First-principles data

formula; space group; case; theory; result
CdMg2Te4Zn; #115; +3% (110) biaxial strain, out-of-plane dimension fixed; r²SCAN; "mean distance to the nearest neighbour 2.810 Å; shortest distance from Mg to its first shell of neighbours 2.844 Å; longest distance from Mg to its first shell of neighbours 2.851 Å"
Hf3S4Te2; #12; +2% (100) biaxial strain, out-of-plane dimension fixed; rVV10; "mean distance to the nearest neighbour 2.628 Å; shortest distance from Hf to its first shell of neighbours 2.524 Å; longest distance from Hf to its first shell of neighbours 2.899 Å"
CN2Ti2V; #139; in the unit cell of Ti2HfCN2; GGA-PBEsol; "mean distance to the nearest neighbour 2.120 Å; mean distance from the V site to its 6 nearest neighbours 2.177 Å"
Al3BaPd2; #191; in the unit cell of BaCu2Al3; r²SCAN; "mean distance to the nearest neighbour 2.741 Å; mean distance from the Pd site to its 6 nearest neighbours 2.634 Å"
CH4; #217; -; HSE06+D3; "mean distance to the nearest neighbour 1.089 Å; shortest distance from C to its first shell of neighbours 1.089 Å; longest distance from C to its first shell of neighbours 1.089 Å"
Al3MnRh2; #123; +1.5% (001) biaxial strain, out-of-plane dimension fixed; r²SCAN; "mean distance to the nearest neighbour 2.604 Å; shortest distance from Mn to its first shell of neighbours 2.665 Å; longest distance from Mn to its first shell of neighbours 2.665 Å"
cubic AsB; #216; uniaxial ε_[001] = +2%, ε⊥ = 0; r²SCAN; "mean distance to the nearest neighbour 2.087 Å; shortest distance from B to its first shell of neighbours 2.087 Å; longest distance from B to its first shell of neighbours 2.087 Å"
Al2Cs2P2S; #12; +2% (001) biaxial strain, out-of-plane dimension fixed; HSE; "mean distance to the nearest neighbour 2.652 Å; shortest distance from Cs to its first shell of neighbours 3.389 Å; longest distance from Cs to its first shell of neighbours 3.389 Å"
LuSi2SrZn2; #164; in the unit cell of SrLaZn2Si2; r²SCAN; "mean distance to the nearest neighbour 2.733 Å; mean distance from the Lu site to its 12 nearest neighbours 3.118 Å"
InSeH; P-1; on the lattice of AuSeH; rVV10; "mean distance to the nearest neighbour 1.995 Å; mean distance from the In site to its first shell of neighbours 2.824 Å"
FeRbSe2; #15; +1.6% (010) biaxial strain, out-of-plane dimension fixed; HSE; "mean distance to the nearest neighbour 2.717 Å; shortest distance from Fe to its first shell of neighbours 2.390 Å; longest distance from Fe to its first shell of neighbours 2.393 Å"
CsRbBr2; P4/mmm; on the lattice of CsRbCl2; r²SCAN; "mean distance to the nearest neighbour 3.471 Å; mean distance from the Br site to its 14 nearest neighbours 3.731 Å"
BN; Fmm2; +5.4% shear strain between [001] and [010]; r2SCAN+rVV10; "mean distance to the nearest neighbour 1.443 Å; shortest distance from B to its first shell of neighbours 1.443 Å; longest distance from B to its first shell of neighbours 1.444 Å"
Ba2Cl6Sr; #189; +1.5% shear deformation between [1-100] and [0001]; r²SCAN; "mean distance to the nearest neighbour 3.104 Å; shortest distance from Sr to its first shell of neighbours 2.988 Å; longest distance from Sr to its first shell of neighbours 3.269 Å"
CdO4Zn3; #160; -2.4% (11-20) biaxial strain, out-of-plane dimension fixed; HSE; "mean distance to the nearest neighbour 1.960 Å; shortest distance from Cd to its first shell of neighbours 2.108 Å; longest distance from Cd to its first shell of neighbours 2.157 Å"
LaCuGa6; P4/mmm; on the lattice of LaAgGa6; r²SCAN; "mean distance to the nearest neighbour 2.654 Å; mean distance from the Cu site to its 8 nearest neighbours 2.610 Å"